First-principles data

[LDA (VWN)] Ti₃Cu (No. 123): density of states within about 0.2 eV of the Fermi level = 0.932 states/eV per atom, mean Fermi velocity = 2.113 10⁵ m/s